Calculated properties

At the PBEsol ΔSCF on r²SCAN+rVV10 geometries level, a surface Co atom (bonded to 9 Co, and to Ga of the adsorbate; level with the adsorbate-free surface's top heavy atom; one of 3 alike) beside the adsorbed product of the step GaMe3 → GaMe2* + Me* on clean (0001) surface of cobalt (coverage 1.19 per nm²) (remark: its lab check passed, but had no case like this; its calibration, in a metal, may not carry over; the product may have lower forms; about the mean of a spin-split line) shows a Co 2p3/2 core-level binding energy relative to E_F (calibrated against one experimental peak) of 778.23 eV.

According to ωB97M-V/SMD//B3LYP-D4 with 12 explicit outer waters, the ligand substitution [Hf(OH)2(H2O)6]²⁺ + C9H7NO ⇄ [Hf(C9H6NO)(OH)(H2O)5]²⁺ + 2 H2O in aqueous medium (ligand, in any protonation state: 8-hydroxyquinolinate) (remark: not checked against measurements, and ωB97M-V/SMD's mean absolute error on binding constants is 2.5 log units) has a decimal logarithm of the equilibrium constant K at 25 °C of 10.4 and a ΔG°_rxn(25 °C) of -59.4 kJ/mol.

At the r²SCAN molecular dynamics level, one impact of a neutral 35 eV Ar atom on pristine Si(100) in the p(2×2) asymmetric-dimer structure (incident along the normal, aimed at a point 0.1 Å from the middle of the widest gap between the top atoms, on a line that passes 2.00 Å from Si 1.4 Å below the top and 0.10 Å from Si 2.7 Å below the top, slab at 0 K, depths below the host's highest atom, negative above it) (remark: one trajectory, not a mean) shows an E_kin,slab(t = 693.2 fs) of 2.32 eV.

According to G0W0@r²SCAN + r²SCAN+rVV10 relaxation energies, Re on Cd's site in zinc-blende CdTe (space group F-43m) (remark: spin-orbit coupling matters here, and is left out; less sure for a partly filled d or f shell; not converged with the cell's size; not checked against measurements) has a trap level E_t − E_v (+/2+) of 0.47 eV.

According to r²SCAN on HSE06 geometries, the F-Al pair (FN–AlGa) in wurtzite GaN (charge +1, spin 1/2, about Cs symmetry, nucleus: Ga with 4 N at 1.94 to 1.95 Å, 3.13 Å from the atom with the most spin, mean of 2 alike) (remark: this charge is never the stable one; the isotropic part lacks core polarization; in a test radical the isotropic part was over 25% off the all-electron value) has a ⁶⁹Ga isotropic hyperfine coupling of 61.2 MHz and a ⁶⁹Ga anisotropic hyperfine parameter b (A∥ = a + 2b) of 2.68 MHz.

According to r²SCAN+rVV10, the reaction La-O + HCl → La-Cl + H-O of one molecule with one La-O bond in La2O3 in non-crystalline form (mean over 3 typical bonds) (remark: this method missed its lab check on reaction energies; a learned potential made the glass; the search is unsure in glasses with a metal; at some sites the attacked bond doesn't fully break; at some sites it includes a lasting rearrangement of the glass) has an overall reaction energy from the free gas molecule and guest-free glass to the product (negative if downhill) of -1.66 eV.

At the r²SCAN+rVV10 level, a single Sb adatom at a close-packed step on vicinal Ta(110) (remark: not checked against measurements; the slab's magnetism may be an artefact) shows an E_ads at the step foot (vs. free atom, negative = bound) of -5.565 eV.

At the HSE06+D3(BJ)//r²SCAN+rVV10 level, a 4-atom In cluster on the β-Si3N4(10-10) surface terminated by 4.5 NH2 and 4.5 NH per nm² (lowest form found, unreacted with the surface) (remark: the same calculation in r2SCAN+rVV10 missed its lab check) shows an average adatom–adatom binding energy per atom of the cluster, isolated-adatom reference (positive = attractive) of 0.76 eV, a cluster binding energy per atom with respect to atoms in vacuum (> 0 if bound) of 1.82 eV and a splitting energy into 2-atom + 2-atom adsorbed clusters of 1.84 eV.

According to rev-vdW-DF2, the band of the antisymmetric Ga-C stretch of CH3 bonded to Ga (one mode per cell) at the reacting site after the step O-SiMe3* + GaMe3 → O-GaMe2* + SiMe4 (earlier: SiMe3(NMe2) binds at O-H and loses NMe2 as HNMe2) on (101)-oriented alpha-cristobalite SiO2 with 4.9 Q3 Si-OH surface sites per nm² (1.6 nm² cell) (remark: not checked against measurements; the product may have lower forms) has an infrared band strength per cell for out-of-plane polarisation of 5.6 km/mol.

At the HSE06 level, a substitutional Au impurity at the Si site (AuSi) in beta-SiC (3C polytype, charge -2, spin 1/2, about Cs symmetry, nucleus: C with 4 Si at 1.87 to 1.90 Å, 6.38 Å from the atom with the most spin, mean of 2 alike) shows a principal ¹³C hyperfine coupling constant of smallest magnitude of 12.6 MHz, a ¹³C hyperfine tensor eigenvalue with the second-largest absolute value of 12.6 MHz, a largest-magnitude principal value of the ¹³C hyperfine tensor of 18.1 MHz and a core contribution to A_iso(¹³C) of -1.72 MHz.

At the LAK on r²SCAN geometries level, a Ga atom (bonded to 5 O; 3.33 Å from the defect) at an O vacancy with one H 2.5 Å away (charge -1; as H on metal; the missing O was bonded to 1 Ga and 2 Zn; the metals nearest to the vacant site are Ga at 1.6 Å, Zn at 1.7 Å, Zn at 2.2 Å, Ga at 2.9 Å and Ga at 3.3 Å) in amorphous Ga-Zn oxide (Ga:Zn = 1:1) (remark: such values missed their lab check; a learned potential made the glass; metals trap two of the electrons) shows a ⁷¹Ga quadrupolar coupling constant C_Q of -14.1 MHz.

At the r²SCAN-D4//ωB97X-D3(BJ) level, gas-phase ligand exchange between ZrHCl3 and BH3 to form ZrH2Cl2 and BH2Cl (remark: not checked against measurements) shows a ΔH_rxn at 298 K of 115.7 kJ/mol.